Within DFT (r2SCAN), ZrGaGe (Cmcm) is found to have a formation energy of -0.60 eV/atom. Zr4C3N (R-3m) was studied in OFR2, where its formation energy equals -1.30 eV/atom. Sb1 Sc2 Te1 (P63/mmc, #194) was studied in DFT (r2SCAN), where its formation energy equals -1.27 eV/atom. Within DFT (r2SCAN), Ba8 F40 Ga1 Rh7 (P-1, #2) is found to have a formation energy of -2.92 eV/atom.